First-principles data

When a Zn atom (bonded to 4 O at 1.86 to 2.18 Å) in amorphous InGaZnO4 with a low mass density of 5.53 g cm⁻³ (defect-free, quenched sample 2) is calculated with r2SCAN meta-GGA (remark: such values missed their lab check; a learned potential made the glass), the quadrupole coupling C_Q of ⁶⁷Zn is -37.9 MHz and the field-gradient asymmetry η is 0.73.